[harmonic phonons (r2SCAN+U, with PBEsol+U's Born charges)] cubic Cu6GdNaO8 (Pm-3, no. 200), element: Cu: minimum Γ-point optical phonon frequency using r2SCAN with a Hubbard U correction (imaginary modes negative) = 143 cm^-1, highest zone-centre mode frequency from r²SCAN+U, neglecting LO–TO splitting = 567 cm^-1, r2SCAN+U frequency of the lowest cell-doubling zone-boundary phonon (imaginary modes listed as negative) = 50 cm^-1, frequency of the most unstable phonon mode from r²SCAN+U (negative, or 0 if all modes are stable) = 0 cm^-1, phonon ω_max (r2SCAN+U) = 583 cm^-1, mean phonon wavenumber at the r²SCAN+U level = 317 cm^-1